gaseous GeCl2(NiPr2), name: dichloro(diisopropylamido)germanium
functional: ωB97M-V//ωB97X-D3(BJ)
remark: not checked against measurements
adiabatic ionization energy: 7.07 eV

an O vacancy with added F near the interface of amorphous HfO2 on amorphous InGa3Zn2O8, 5.8 Å into the amorphous HfO2 from interface 1
functional: HISS
remark: one site in one model; shallow levels aren't counted
stable charge across the gap of amorphous InGa3Zn2O8: 1 e

pristine RuAl(110), surface Ru atom (bonded to 6 Al and 4 Ru, and to O of the adsorbate; 0.1 Å above the adsorbate-free surface's top heavy atom) beside reacted MoO2Cl2 (split into Cl2MoO (on Al and Ru) and O (on Al and Ru)), adsorbate coverage of 1.00 per nm²
functional: RPBE ΔSCF on r2SCAN+rVV10 geometries
remark: its lab check passed, but had no case like this; other products may be lower
core-level Ru 3d5/2 binding-energy shift (relative to the substrate's own line): 0.03 eV

the reaction Ta(NH)Cl2* → TaNCl2* + H* on N-terminated ε-TaN(10-11)
functional: harmonic transition-state theory on RPBE//rev-vdW-DF2
remark: the barrier may be far too high, as the path may not begin at the reactant's lowest pose
log10 of the forward rate constant in s⁻¹ (200 °C): 2.2
log10 of the forward rate constant in s⁻¹ (300 °C): 4.1
log10 of the forward rate constant in s⁻¹ (400 °C): 5.4
log10 of the backward rate constant in s⁻¹ (300 °C, per site at unit coverages): -2.3

the gas-phase dissociative electron attachment e⁻ + MoO(OH) → MoO⁻ + OH
functional: B2GP-PLYP-D3(BJ)//ωB97X-D3(BJ)
remark: not checked against measurements; a ground state's spin is unsure
thermochemical threshold energy at 0 K: 3.98 eV

alpha-Al2O3 in No. 167, hydrogen–carbon complex (H_i–C_Al), charge +1, spin 1/2, about C1 symmetry, nucleus: O with 1 C at 1.39 Å and 3 Al at 1.95 to 2.22 Å, 1.39 Å from the atom with the most spin
functional: HSE
remark: this charge is never the stable one
isotropic ¹⁷O hyperfine coupling a: -14.6 MHz
axial ¹⁷O hyperfine coupling b (A∥ = a + 2b): -14.2 MHz
quadrupole coupling eQVzz/h of ¹⁷O: -8.98 MHz
field-gradient asymmetry η: 0.24
net spin on the atom (in its Voronoi cell): 0.070 electrons
net s spin on the atom (in its PAW sphere): 0.002 electrons

monoclinic (P21/c) Hf0.5Zr0.5O2 with Lu on 18.8% of the cation sites and compensating vacancies on 4.69% of the O sites, stress-free, one quasi-random Hf13Zr13Lu6O61 cell
functional: r²SCAN
mean static permittivity (at fixed strain): 18.1
lowest principal static permittivity (at fixed strain): 16.1
middle principal static permittivity (at fixed strain): 18.4
highest principal static permittivity (at fixed strain): 19.9

silanol-terminated SiO2(101) in the α-cristobalite structure, αOH = 4.9 OH/nm² (single silanols only), reaction O-H* + Hf(NEtMe)4 → O-Hf(NEtMe)3* + HNEtMe (first ligand exchange), surface supercell of 1.63 nm²
functional: r2SCAN+rVV10
Bader charge of the reacting O atom at the transition state: -1.53 e
Bader charge of the reacting H atom at the transition state: 0.59 e
Bader charge of the reacting Hf atom at the transition state: 2.42 e
Bader charge of the reacting N atom at the transition state: -1.26 e